First-principles data

At the Boltzmann equation in r2SCAN+rVV10 level, Sc2SnTe4 (C2/m) shows a proportion of κ_L due to wave-like phonon tunnelling at 300 K (Boltzmann equation, r2SCAN) of 8.06 % and a mean fractional phonon linewidth ⟨Γ/ω⟩ at T = 300 K from vdW-corrected r²SCAN of 2.9 %.

According to Boltzmann equation in r2SCAN, MgGeTeO6 (P-31c) has a proportion of κ_L due to wave-like phonon tunnelling at 300 K (Boltzmann equation, r2SCAN) of 3.22 %, a lattice thermal conductivity anisotropy ratio κ_max/κ_min at 300 K (BTE, r2SCAN) of 2.31, a minimum over directions of the lattice thermal conductivity κ_l at 300 K from r2SCAN Boltzmann transport of 6.33 W/m·K, a mean fractional phonon linewidth ⟨Γ/ω⟩ at T = 300 K from r²SCAN of 1.2 % and an average lattice thermal conductivity at 300 K (r2SCAN) of 11.88 W/m·K.

At the Boltzmann equation in r2SCAN level, tetragonal AgInS2 shows a proportion of κ_L due to wave-like phonon tunnelling at 300 K (Boltzmann equation, r2SCAN) of 10.74 %, a lattice thermal conductivity anisotropy ratio κ_max/κ_min at 300 K (BTE, r2SCAN) of 1.04, a minimum over directions of the lattice thermal conductivity κ_l at 300 K from r2SCAN Boltzmann transport of 0.94 W/m·K, a mean fractional phonon linewidth at T = 300 K from r²SCAN Boltzmann transport calculations of 3.06 %, a direction-averaged lattice contribution to the thermal conductivity at 300 K from Boltzmann transport theory at the r2SCAN level of 0.96 W/m·K and an average lattice thermal conductivity at 300 K for a grain size of 20 nm (r2SCAN) of 0.536 W/m·K.

According to Boltzmann equation in r2SCAN, chalcopyrite AgAlS2 has a proportion of κ_L due to wave-like phonon tunnelling at 300 K (Boltzmann equation, r2SCAN) of 15.36 %, a lattice thermal conductivity anisotropy ratio κ_max/κ_min at 300 K (BTE, r2SCAN) of 1.06, a minimum over directions of the lattice thermal conductivity κ_l at 300 K from r2SCAN Boltzmann transport of 1.08 W/m·K, a mean fractional phonon linewidth at T = 300 K from r²SCAN Boltzmann transport calculations of 4.23 % and an average lattice thermal conductivity at 300 K (r2SCAN) of 1.1 W/m·K.